crystal & system & method & remark & work function of the bare surface [eV] \\
\hline
bare (111)-oriented aluminum surface & ordered monolayer of the carboxylic acid C7H6O2 (R-COOH → RCOO* + ½ H2, R = phenyl), 4.15 molecules per nm², 2 per cell & BEEF-vdW on rev-vdW-DF2 geometries & not checked against measurements & 4.27 \\